DFT results

| formula | case | functional | remark | static k value perpendicular to the c-axis at fixed strain | static k value along c at fixed strain |
|---|---|---|---|---|---|
| wurtzite Al0.67Sc0.33N with Be on 6.25% of the cation sites and compensating vacancies on 2.08% of the N sites | stress-free, one quasi-random Al29Sc16Be3N47 cell | PBEsol | - | 10.54 | 14.51 |
| wurtzite Al0.75Sc0.25N with Zr on 6.25% of the cation sites and compensating vacancies on 2.08% of the cation sites | (0001) film at -1% biaxial strain, one quasi-random Al32Sc12Zr3N48 cell | LDA | not checked against measurements | 9.94 | 15.27 |
| wurtzite AlN with Zn on 25% of the cation sites and Hf on 25% of the cation sites | stress-free, one quasi-random Al24Zn12Hf12N48 cell | r²SCAN | - | 10.36 | 16.84 |
| AlN (wurtzite), In content 16.7% and Y content 16.7% of cation sites | fully relaxed, single Al32In8Y8N48 SQS | HSE06 | - | 9.52 | 11.56 |
| Al0.75Sc0.25N (wurtzite), Mg content 2.08% and Si content 2.08% of cation sites | fully relaxed, single Al34Sc12SiMgN48 SQS | PBEsol | - | 9.62 | 12.75 |
| layer-ordered wurtzite GaN with Sc on 16.7% of cation sites, filling one basal plane after the next adjacent one | σ = 0, Ga40Sc8N48 supercell | HSE06 | not checked against measurements | 9.96 | 10.86 |
| AlN (wurtzite), Zn content 8.33% and Zr content 8.33% of cation sites | (0001) film, biaxial strain ε = +3%, one quasi-random cation arrangement in an Al40Zn4Zr4N48 cell | LDA | not checked against measurements | 9.73 | 13.56 |
| wurtzite AlN with Y on 16.7% of the cation sites | (0001) film at 0% biaxial strain, one quasi-random Al40Y8N48 cell | r²SCAN | not checked against measurements | 9.17 | 11.40 |
| AlN (wurtzite), Zn content 25% and Si content 25% of cation sites | fully relaxed, single Al24Zn12Si12N48 SQS | r²SCAN | - | 8.96 | 9.92 |
| AlN (wurtzite), Mg content 8.33% and Ta content 4.17% of cation sites | fully relaxed, single Al42Mg4Ta2N48 SQS | HSE06 | - | 8.08 | 9.80 |
| GaN (wurtzite), Mg content 16.7% and Zr content 16.7% of cation sites | (0001) film, biaxial strain ε = -2%, one quasi-random cation arrangement in a Ga32Mg8Zr8N48 cell | r2SCAN+rVV10 | not checked against measurements | 10.40 | 12.44 |
| ZnO (wurtzite), Li content 4.17% and Y content 4.17% of cation sites | fully relaxed, single Zn44Li2Y2O48 SQS | LDA | not checked against measurements | 9.19 | 10.45 |
| wurtzite AlN with Mg on 12.5% of the cation sites and Ti on 12.5% of the cation sites | stress-free, one quasi-random Al36Mg6Ti6N48 cell | HSE06 | - | 8.88 | 11.30 |
| wz-GaN with a cation-site Sc concentration of 29.2% | fully relaxed, single Ga34Sc14N48 SQS | HSE06 | not checked against measurements | 10.18 | 12.30 |
| wurtzite-type AlN doped with zinc on 8.33% of the cation sites and oxygen on 8.33% of the anion sites | fully relaxed, single Al44Zn4N44O4 SQS | r2SCAN+rVV10 | - | 7.91 | 9.28 |
| GaN (wurtzite), Zn content 16.7% and Sn content 16.7% of cation sites | fully relaxed, single Ga32Zn8Sn8N48 SQS | r2SCAN+rVV10 | not checked against measurements | 10.96 | 12.15 |